Relaxed structures from a DFT study of interstitial H near the interface of Al2SiO5 on GaN(0001)

They can include metastable forms and reference structures, such as a clean host or a free molecule. Learned potentials proposed many of the starting structures, and made any amorphous part.

A periodic cell (Al60Ga150H9N150O152Si30, net moment 1 μB), relaxed in HSE06:
551
Lattice="11.037 11.47 0 -11.92 11.47 0 0.5053 -0.5656 23.5528" pbc="T T T"
N 1.01 10.145 0.038
N -8.323 12.388 0.044
N 3.175 12.398 0.035
N 0.492 1.655 0.074
N 2.71 3.964 0.109
N -3.366 5.548 0.115
N -1.178 7.848 0.078
N -4.232 8.591 0.054
N 7.24 8.596 0.054
N -10.475 10.122 0.052
N -2.092 10.866 0.081
N 9.394 10.867 0.087
N 0.03 13.129 0.062
N -3.845 17.021 0.091
N -1.635 19.316 0.076
Ga 3.647 7.543 0.538
Ga -3.457 12.191 0.492
Ga 8.039 12.19 0.509
Ga -6.525 12.957 0.502
Ga 4.968 12.97 0.467
Ga 4.053 15.987 0.531
Ga 3.2 18.997 0.53
Ga -3.856 3.735 0.586
Ga 1.44 5.303 0.65
Ga -1.576 6.01 0.638
Ga -4.765 6.813 0.637
Ga -5.623 9.822 0.562
Ga 5.864 9.838 0.562
Ga -8.654 10.55 0.6
Ga 2.834 10.57 0.584
Ga -1.232 14.471 0.645
Ga -4.341 15.2 0.553
Ga -7.398 15.986 0.595
Ga 0.994 16.736 0.595
Ga -2.048 17.482 0.634
Ga -5.223 18.291 0.635
Ga -0.75 2.999 0.681
Ga 0.601 8.342 0.664
Ga -2.536 9.078 0.727
Ga -11.796 11.37 0.726
Ga -0.325 11.378 0.718
Ga 1.817 13.647 0.671
Ga -9.656 13.658 0.706
Ga 0.152 19.785 0.658
Ga -2.98 20.549 0.729
N -3.863 3.74 2.539
N -7.856 7.555 2.529
N 3.626 7.567 2.535
N -5.625 9.876 2.53
N 5.857 9.885 2.527
N 2.769 10.621 2.55
N -3.444 12.156 2.478
N 8.042 12.159 2.489
N -6.515 12.912 2.484
N 4.973 12.923 2.459
N -4.315 15.209 2.521
N 4.071 15.961 2.518
N -0.77 2.979 2.618
N 1.44 5.298 2.597
N -1.635 6.041 2.591
N -4.747 6.805 2.592
N 0.573 8.338 2.596
N -2.525 9.098 2.643
N -8.714 10.614 2.562
N -11.814 11.374 2.644
N -0.339 11.377 2.635
N -9.616 13.66 2.628
N 1.858 13.663 2.601
N -1.227 14.446 2.592
N -7.4 15.97 2.563
N 1 16.751 2.555
N -2.09 17.51 2.585
N -5.192 18.28 2.591
N 0.128 19.795 2.592
N -2.968 20.569 2.645
Ga -2.553 2.464 3.189
Ga 2.762 3.996 3.204
Ga -0.32 4.769 3.232
Ga -3.42 5.53 3.194
Ga -6.529 6.279 3.159
Ga 4.952 6.291 3.177
Ga 1.896 7.068 3.238
Ga -1.193 7.822 3.239
Ga -4.317 8.591 3.207
Ga 7.161 8.595 3.209
Ga -7.392 9.333 3.175
Ga 4.089 9.346 3.176
Ga -10.466 10.107 3.24
Ga 1.016 10.121 3.236
Ga -2.122 10.898 3.223
Ga 9.36 10.895 3.232
Ga -5.198 11.652 3.169
Ga 6.282 11.662 3.167
Ga -8.265 12.389 3.203
Ga 3.216 12.401 3.18
Ga 0.095 13.171 3.242
Ga -3.004 13.935 3.174
Ga -6.079 14.696 3.166
Ga 5.396 14.702 3.153
Ga 2.319 15.462 3.185
Ga -0.766 16.233 3.204
Ga -3.87 16.994 3.189
Ga 1.45 18.519 3.222
Ga -1.64 19.286 3.237
Ga 0.543 1.693 3.264
N -2.547 2.463 5.142
N -3.423 5.525 5.149
N -6.528 6.286 5.123
N 4.952 6.293 5.136
N -7.402 9.347 5.141
N 4.079 9.355 5.141
N -5.195 11.65 5.131
N 6.284 11.656 5.13
N 3.199 12.404 5.145
N -2.991 13.933 5.131
N -6.081 14.699 5.125
N 5.397 14.702 5.115
N 2.309 15.459 5.145
N -3.869 16.995 5.146
N 0.545 1.692 5.207
N 2.75 3.988 5.161
N -0.327 4.759 5.174
N 1.877 7.065 5.183
N -1.203 7.832 5.184
N -4.317 8.593 5.16
N 7.161 8.597 5.161
N -10.485 10.118 5.187
N 0.997 10.125 5.184
N -2.109 10.891 5.169
N 9.37 10.891 5.177
N -8.282 12.398 5.16
N 0.104 13.166 5.189
N -0.769 16.229 5.153
N 1.431 18.527 5.171
N -1.648 19.3 5.183
Ga 0.101 -0.094 5.835
Ga 2.319 2.207 5.815
Ga -0.784 2.976 5.795
Ga -3.877 3.736 5.766
Ga 4.518 4.511 5.772
Ga 1.441 5.274 5.798
Ga -1.655 6.039 5.781
Ga -4.769 6.799 5.764
Ga 6.713 6.803 5.769
Ga -7.832 7.563 5.789
Ga 3.651 7.573 5.796
Ga 0.563 8.346 5.826
Ga -2.55 9.101 5.794
Ga 8.929 9.1 5.799
Ga -5.646 9.865 5.786
Ga 5.835 9.871 5.789
Ga -8.718 10.615 5.82
Ga 2.764 10.624 5.815
Ga -0.341 11.382 5.824
Ga -3.433 12.16 5.791
Ga 8.045 12.159 5.798
Ga -6.522 12.923 5.778
Ga 4.956 12.928 5.774
Ga 1.877 13.679 5.802
Ga -1.227 14.448 5.78
Ga -4.317 15.206 5.765
Ga 4.073 15.979 5.768
Ga 0.997 16.739 5.79
Ga -2.096 17.505 5.773
Ga 0.121 19.808 5.825
N -0.782 2.977 7.744
N -3.879 3.733 7.721
N 4.505 4.513 7.724
N 1.438 5.277 7.744
N -1.648 6.04 7.723
N -4.777 6.798 7.717
N 6.706 6.802 7.72
N -7.836 7.563 7.738
N 3.648 7.569 7.742
N -2.549 9.096 7.747
N -5.655 9.87 7.741
N 5.827 9.875 7.745
N -3.424 12.159 7.741
N 8.053 12.16 7.747
N -6.538 12.932 7.726
N 4.942 12.934 7.724
N -1.223 14.449 7.732
N -4.318 15.204 7.718
N 4.061 15.981 7.722
N 0.995 16.745 7.738
N -2.088 17.509 7.717
N 0.088 -0.096 7.799
N 2.306 2.204 7.783
N 0.569 8.361 7.778
N 8.929 9.097 7.753
N -8.732 10.615 7.786
N 2.75 10.62 7.781
N -0.353 11.377 7.79
N 1.865 13.676 7.774
N 0.126 19.828 7.779
Ga -3.43 5.534 8.304
Ga -5.204 11.666 8.342
Ga -3.868 17.006 8.303
Ga 0.524 1.696 8.394
Ga -2.545 2.475 8.377
Ga 2.754 4.005 8.388
Ga -0.325 4.761 8.354
Ga -6.537 6.281 8.397
Ga 4.945 6.284 8.396
Ga 1.891 7.062 8.384
Ga -1.204 7.827 8.358
Ga -4.326 8.581 8.356
Ga 7.153 8.586 8.364
Ga -7.41 9.327 8.424
Ga 4.072 9.333 8.427
Ga -2.13 10.871 8.418
Ga 9.346 10.871 8.428
Ga 6.274 11.67 8.352
Ga -8.278 12.392 8.408
Ga 3.201 12.397 8.406
Ga 0.083 13.17 8.386
Ga -2.983 13.946 8.368
Ga -6.097 14.718 8.358
Ga 5.379 14.719 8.362
Ga 2.311 15.476 8.389
Ga -0.767 16.231 8.352
Ga 1.446 18.528 8.387
Ga -1.647 19.295 8.361
Ga -10.49 10.137 8.473
Ga 0.991 10.142 8.465
N -3.411 5.547 10.231
N -3.85 17.019 10.229
N -2.533 2.494 10.339
N -0.313 4.757 10.304
N 1.893 7.058 10.315
N -1.174 7.814 10.295
N -4.341 8.569 10.296
N 7.138 8.575 10.306
N -5.212 11.698 10.265
N 6.265 11.703 10.278
N -2.973 13.964 10.33
N -6.107 14.736 10.304
N 5.367 14.738 10.311
N -0.756 16.227 10.303
N 1.445 18.527 10.322
N -1.619 19.285 10.298
N 0.501 1.693 10.359
N 2.738 4.005 10.356
N 4.936 6.261 10.354
N -7.414 9.299 10.378
N 4.069 9.304 10.382
N -2.173 10.861 10.398
N 9.301 10.867 10.407
N -8.284 12.387 10.378
N 3.195 12.391 10.376
N 0.06 13.166 10.352
N 2.293 15.477 10.36
N 4.489 17.729 10.357
N -10.508 10.173 10.489
N 0.974 10.175 10.48
Ga -1.653 6.041 10.842
Ga -4.325 15.265 10.847
Ga -2.094 17.511 10.846
Ga 2.285 2.206 10.884
Ga -3.886 3.794 10.855
Ga 1.431 5.304 10.947
Ga -4.767 6.778 10.881
Ga 6.715 6.78 10.881
Ga 0.579 8.326 10.937
Ga -5.639 9.885 10.893
Ga 5.841 9.891 10.911
Ga -6.519 12.939 10.933
Ga 4.956 12.942 10.945
Ga 1.842 13.677 10.884
Ga 0.131 19.795 10.947
Ga -0.78 3.008 10.97
Ga 4.497 4.508 11.034
Ga -2.573 9.02 10.991
Ga 8.907 9.024 11.002
Ga -0.439 11.411 11.039
Ga -3.484 12.189 10.956
Ga 7.991 12.194 10.977
Ga -1.222 14.479 10.971
Ga 4.051 15.978 11.045
Ga 0.984 16.773 10.958
Ga -7.849 7.522 11.109
Ga 3.635 7.525 11.103
Ga -8.669 10.594 11.109
Ga 2.809 10.599 11.105
Ga 11.035 11.41 11.051
H -2.462 8.659 12.477
H -2.886 20.152 12.491
O -5.486 10.346 12.605
O 5.99 10.356 12.626
O 2.226 2.094 12.746
O -3.922 3.832 12.702
O -1.695 5.67 12.686
O -4.651 6.401 12.667
O 0.951 8.19 12.748
O 1.783 13.561 12.746
O -4.357 15.305 12.695
O -2.136 17.144 12.691
O -5.078 17.886 12.668
O 1.178 5.463 12.845
O -3.583 12.563 12.825
O -6.471 13.295 12.793
O 4.998 13.302 12.806
O 0.479 19.654 12.764
O -0.418 0.387 12.905
O -0.375 3.163 12.875
O 4.154 4.165 12.902
O 3.554 7.084 12.88
O -8.197 10.46 12.88
O 3.279 10.482 12.878
O -0.845 11.853 12.892
O 7.883 12.573 12.851
O -0.822 14.633 12.879
O 3.701 15.636 12.922
O 0.726 16.928 12.859
O 3.095 18.549 12.887
Al -4.816 13.74 13.411
Al 6.649 13.75 13.44
Al 0.606 1.779 13.509
Al -0.343 4.838 13.467
Al -3.295 5.434 13.491
Al 0.163 13.25 13.511
Al -0.796 16.306 13.487
Al -3.736 16.909 13.494
Al -8.06 13.713 13.597
Al 3.409 13.722 13.608
Al 2.146 6.657 13.779
Al 1.687 18.131 13.791
Al -2.427 11.659 13.875
Al 9.042 11.679 13.909
O -3.349 10.098 13.995
O 8.127 10.109 14.017
Si -5.035 10.078 14.088
Si 6.443 10.087 14.11
Si 0.542 8.818 14.177
Si 0.088 20.295 14.195
Al -5.133 7.04 14.269
Al 6.351 7.05 14.271
Si 4.274 4.768 14.431
O -10.157 10.206 14.439
O 1.326 10.2 14.444
Si -8.625 10.806 14.376
Si 2.85 10.816 14.375
O -0.994 8.889 14.464
Si 3.814 16.244 14.451
O -1.442 20.372 14.512
O -3.358 7.038 14.594
O -5.538 8.646 14.608
O 5.938 8.653 14.622
O -8.478 12.375 14.648
O -3.798 18.518 14.608
O 2.999 12.382 14.662
O 5.553 5.608 14.823
Al -2.654 8.635 14.828
O 5.098 17.078 14.84
O -2.746 4.483 14.866
Al 8.814 8.649 14.862
O -3.175 15.962 14.866
O 2.947 5.514 15.081
O 1.141 7.534 15.067
O -4.814 13.869 15.084
O 6.597 13.909 15.116
O -7.827 14.728 15.122
O 3.62 14.735 15.147
O 2.489 16.989 15.105
O 0.692 19.012 15.085
O 0.751 1.688 15.181
O -0.293 5.243 15.239
O -5.451 11.177 15.161
O 6.029 11.18 15.195
O 0.334 13.178 15.182
O -0.74 16.72 15.265
O -2.202 12.217 15.457
O 9.219 12.252 15.492
O -7.939 10.282 15.831
O 3.536 10.292 15.834
Si -1.72 4.754 16.002
Si -2.17 16.229 16.022
Al 0.088 6.742 16.421
O -2.884 9.226 16.399
O 8.548 9.241 16.429
Al -0.357 18.228 16.445
Al 1.049 0.795 16.563
Al -6.323 11.091 16.642
Al 0.587 12.289 16.576
Si -5.269 13.897 16.574
Si 6.186 13.9 16.62
Al 5.135 11.118 16.662
Al -8.324 13.862 16.722
Al 3.133 13.866 16.739
O -1.371 3.362 16.805
O -6.633 12.979 16.825
O -1.84 14.833 16.831
O 1.786 3.492 16.89
Al 2.776 5.033 16.944
O -1.787 6.108 16.925
O -10.717 10.555 16.875
O 0.743 10.571 16.873
O 4.815 12.984 16.864
Al -2.456 12.815 17.003
Al 9.013 12.862 17.049
O 1.295 14.975 16.959
Al 2.311 16.506 16.97
O -2.239 17.581 16.953
O -5.348 15.342 17.23
O -9.247 12.435 17.291
O 2.212 12.441 17.317
O 6.11 15.321 17.33
O 1.453 6.167 17.404
O -0.335 8.138 17.382
Al -8.831 10.629 17.385
Al 2.616 10.623 17.367
O 1.015 17.657 17.424
O -0.774 19.618 17.421
O -4.166 13.069 17.528
Al 0.246 3.225 17.623
O 7.279 13.071 17.569
O 3.978 3.857 17.749
O 3.868 6.561 17.667
O 6.683 6.768 17.743
Al -0.247 14.711 17.69
O 3.448 18.053 17.71
O -4.766 6.75 17.769
Si -3.349 9.687 17.816
O -4.958 10.119 17.759
O 6.516 10.152 17.844
O 3.508 15.327 17.783
O -0.168 1.384 17.861
Si 8.132 9.71 17.86
O -0.644 12.854 17.877
Si 0.37 9.407 17.96
Si -0.052 20.888 17.985
Al -3.034 6.723 18.224
O -9.458 9.045 18.198
O 2.003 9.035 18.17
O -7.275 10.793 18.204
O 4.166 10.782 18.213
O -2.57 11.176 18.209
O 8.927 11.187 18.237
Al -3.513 18.202 18.221
Al 2.402 7.303 18.439
Si 5.285 6.837 18.512
Si -6.161 6.879 18.541
Al 1.974 18.787 18.46
Al -6.396 15.509 18.602
Al 5.033 15.53 18.666
O -3.032 8.436 18.802
O 8.43 8.434 18.823
O -0.108 4.113 19.064
O -0.661 15.588 19.125
Al 5.351 9.94 19.179
Al -6.047 10.047 19.212
O -0.259 10.179 19.192
Al 10.309 11.638 19.246
O -0.67 21.685 19.21
O -2.261 2.573 19.308
O -2.572 5.324 19.257
O 4.883 8.232 19.254
O -6.521 8.292 19.269
Al -1.203 11.598 19.25
O -3.139 16.779 19.26
Al -4.4 13.185 19.391
O -2.786 14.013 19.449
Al 7.127 13.304 19.459
Si -1.642 4.087 19.599
O 5.34 5.547 19.552
Si -2.201 15.564 19.649
O 4.915 17.045 19.586
O -5.746 14.261 19.651
O 5.677 14.322 19.813
O -4.816 11.532 19.97
O 2.084 6.963 20.054
O 6.799 11.698 20.116
O 1.63 18.419 20.062
H 3.088 12.739 20.311
O -0.759 0.92 20.905
O -1.299 12.336 20.898
O 5.414 10 20.999
O -6.137 10.019 21.075
O 3.373 13.247 21.071
O -1.251 3.801 21.229
O 1.447 2.565 21.339
O 2.352 4.722 21.329
O -2.067 7.302 21.32
O 6.346 7.482 21.34
O -10.162 11.084 21.318
O 1.227 11.093 21.291
O -4.273 13.435 21.35
O 7.394 13.71 21.338
O 0.755 14.084 21.328
O -1.859 15.309 21.282
O 1.857 16.167 21.288
O -2.53 18.748 21.317
O -5.145 7.514 21.363
O -8.548 9.032 21.374
O 2.951 9.108 21.352
O -3.446 9.827 21.351
O 8.067 9.808 21.36
O -7.309 14.046 21.441
O -4.503 4.693 21.504
Al -5.805 5.872 21.53
Al 5.649 5.869 21.519
O 0.341 6.032 21.504
Si 2.402 6.354 21.506
O 4.04 6.694 21.523
Al -6.87 8.429 21.542
Al 4.61 8.443 21.544
O 0.263 8.629 21.461
Si -4.725 10.779 21.476
Si 6.807 10.784 21.465
Al -2.504 13.615 21.524
Si -5.687 14.389 21.526
O -5.255 15.937 21.505
O -0.162 17.498 21.483
Si 1.983 17.79 21.495
O 3.608 18.141 21.521
O -0.212 20.116 21.468
Al -1.925 2.171 21.602
Al 0.511 4.231 21.615
Si 6.011 14.641 21.572
Al -0.052 15.715 21.604
Al -3.549 8.112 21.706
Al 7.928 8.104 21.706
Al 2.487 14.585 21.701
Al 0.866 0.984 21.769
Al 3.071 3.2 21.82
Si -9.953 9.577 21.83
Si 1.524 9.607 21.816
Al 0.326 12.46 21.764
Si -0.584 7.313 21.877
Si -1.047 18.785 21.873
H -2.934 5.003 22.649
H -1.587 10.22 22.617
H 9.897 10.218 22.624
H -7.87 11.828 22.579
H 3.603 11.909 22.568
H -3.366 16.469 22.625
N 6.764 11.131 23.238
N -4.737 11.116 23.252
N 2.325 6.528 23.387
N -2.451 13.4 23.425
N -5.599 14.157 23.432
N 5.911 14.19 23.395
N 1.877 17.969 23.369
N -1.965 1.931 23.473
N 0.235 4.168 23.54
N -5.987 5.715 23.536
N 5.477 5.717 23.541
N -6.845 8.734 23.506
N 4.645 8.75 23.491
N 2.779 14.825 23.545
N -0.244 15.648 23.537
